DFT results

At the AM05 level, a germanium atom occupying an arsenic lattice site (Ge_As) (site 2 of 4) in Mn₄As₆S₃ (space group R3m) (site fraction 1/12) (remark: doubtful: it includes the strain energy of another functional's geometry) shows a ΔE_sub of 0.29 eV.